Calculated properties

[rev-vdW-DF2] the reaction NbCl5(g) + 13/2 SiH2I2(g) → NbSi2(s) + 5/4 SiCl4(g) + 13/4 SiI4(g) + 13/2 H2(g) (remark: this method missed its lab check, putting depositions too far uphill): ZPE-uncorrected reaction energy (electronic energies only) = -2.43 eV, reaction Gibbs energy at 200 °C with all gaseous species at partial pressures of 1 bar = -3.62 eV, reaction Gibbs energy at 300 °C with all gaseous species at partial pressures of 1 bar = -3.83 eV, reaction Gibbs energy at 400 °C with all gaseous species at partial pressures of 1 bar = -4.05 eV
[HISS] an O vacancy holding two H in amorphous In-Ga-Zn oxide (In:Ga:Zn = 2:3:1), 8 sampled sites that can trap electrons, Fermi level at the conduction band minimum (remark: a learned potential made the glass; not checked against measurements): fraction of sites with stable charge state +2 = 62 %, fraction of sites with stable charge state 0 = 38 %
[PBEsol] wurtzite-structure GaN containing 8.33 at.% magnesium and 8.33 at.% hafnium relative to total cations, (0001) thin film under 0% biaxial strain, one quasirandom Ga40Mg4Hf4N48 supercell (remark: the same calculation in r2SCAN+rVV10 missed its lab check): high-frequency dielectric constant perpendicular to the c axis = 5.99, high-frequency dielectric constant parallel to the c axis = 6.22
[HSE06 on r²SCAN geometries] amorphous In-Ga-Zn oxide (In:Ga:Zn = 1:2:1), H atom (neighbours Zn at 1.94 Å (which has 4 O); nearest O at 2.18 and 2.59 Å) with the most spin in its sphere at interstitial H (charge 0; as H on metal; nearest metals Zn at 1.9 Å, Ga at 2.7 Å, Ga at 3.0 Å, Ga at 3.2 Å and Zn at 3.4 Å) (remark: a learned potential made the glass; the structure isn't a minimum in HSE06; this form is never the stable one in HSE06): s-orbital spin population in the atom's PAW sphere = 0.316 electrons
[r2SCAN] monoclinic HfO2, space group P21/c, doped with yttrium (18.8% of cation sites) and containing 4.69% compensating oxygen vacancies, no applied stress, one SQS realization with cell contents Hf26Y6O61 (remark: not checked against measurements): mean high-frequency relative permittivity = 4.35
[r²SCAN+rVV10] ZrCl4 on free-standing monolayer MoS2 with 1/16 of the top-layer S atoms removed, adsorbed as the whole molecule, 0.72 per square nanometre: Bader net charge on the adsorbed molecule or its fragments = -0.02 e, vacuum-level change caused by the adsorbate = 0.12 eV
[r²SCAN+rVV10] clean surface of amorphous HfO2, etch step (*Br)2(*O)2HfBr2 → the surface without it + HfBr4(g) (HfBr4 leaving; once the site has reacted with 4 HBr), 1.19 nm² slab cell (remark: not checked against measurements; a lower path may exist; it's only for a move to another site; one patch of a glass that a learned potential made; other bonds change too; the saddle may be that of another motion): overall barrier including desorption (largest rise from any state to a later one) = 2.61 eV
[LDA] rutile TiO2 with 1 Ta for Ti and 1 N for O in 8 formula units, lowest arrangement found, stress-free, space group Cm, the ideal rutile cell's axes a ≤ b, single domain at 0 K and fixed strain (remark: the same calculation in r2SCAN+rVV10 missed its lab check; undoped rutile TiO2 comes out much too soft): isotropic average of the static dielectric tensor = 135, static ε_r (E ∥ a) = 123, static permittivity in the b direction = 123, static permittivity parallel to the c axis = 160
[r²SCAN+rVV10] Cl-covered Si(001)-2×1 with rebonded SB steps, reaction Ge2H6(g) + Cl* → GeH3* + GeH3Cl(g) (exchange with a surface group; the two bonds swap partners) at a surface Si atom that is rebonded to a step, 4.73 nm² cell (remark: not checked against measurements; other bonds change too; the product isn't quite the equation's): reaction energy from separated reactants to separated products = 1.46 eV, energy of reaction from isolated reactants to adsorbed products, before any product desorbs = 1.24 eV, ΔE_des of the gaseous product = 0.22 eV
[r²SCAN+rVV10] B1-phase GaN with Sc occupying 58.3% of cation sites, no applied stress, one SQS realization with cell contents Sc28Ga20N48: a-axis lattice parameter = 4.386 Å
[B3LYP-D4/C-PCM with no outer waters] aqueous [Mn(C2H4NO2)(H2O)4]⁺, octahedral, sextet, ligand bound by 1 amine N and 1 carboxyl O; ligand, in any protonation state: glycinate: Mn–O(carboxyl) distance = 2.137 Å, length of the bond between Mn and the amine N of the ligand = 2.246 Å, r_min(Mn–O_water) = 2.230 Å, greatest manganese–oxygen bond length to an aqua ligand = 2.251 Å
[rev-vdW-DF2] P/MoSi2(10-11) (atomic adlayer, Si-terminated hexagonal-phase substrate), slab cell with a surface area of 1.07 nm² (remark: the surface itself rearranges): Φ at 7.5 adsorbates per nm² = 4.99 eV, mean net charge per adsorbate from Bader analysis, coverage 7.5 per nm² = -0.69 e, Φ at 9.4 adsorbates per nm² = 4.98 eV, mean net charge per adsorbate from Bader analysis, coverage 9.4 per nm² = -0.67 e, Φ at 11.2 adsorbates per nm² = 4.83 eV, mean net charge per adsorbate from Bader analysis, coverage 11.2 per nm² = -0.59 e